Computed values

gaseous BH3(NHMe2), name: (dimethylamine)trihydridoboron by ωB97M-V//ωB97X-D3(BJ) => positive-ion energy change on relaxing from the neutral's geometry -1.46 eV
gallium nitride (GaN), Ca_Ga center, overall spin moment 1 μB when the defect charge is 0, 0 μB when it is -1 by DD-r2SCAN (remark: such values missed their lab check) => E_em^vert (e⁻ capture, initial q = 0) 2.24 eV, vertical hole photoionization energy of the defect in charge state 0 1.45 eV